GeBi<sub>2</sub>Te<sub>4</sub>, neutral Bi on the Te site (Bi<sub>Te</sub>) (next to 3 Ge) in a sheet, +1% equibiaxial in-plane strain on a 28-atom cell, with the pure elements as reservoirs by PBE (remark: doubtful: it includes the strain energy of another functional's geometry) => defect formation energy 0.97 eV
Hf4C3N in R-3m, Cl substituting for C (site 2 of 2), 1 in 12 by PBE => density of states within about 0.4 eV of the Fermi level 0.234 states/eV per atom